Calculated properties

r²SCAN predicts that monoclinic AgBi2F8 in #12 (remark: doubtful: the average over energy may be far from the value at the Fermi level itself, and can even change the other way) has a density of states within about 0.4 eV of the Fermi level of 0.301 states/eV per atom.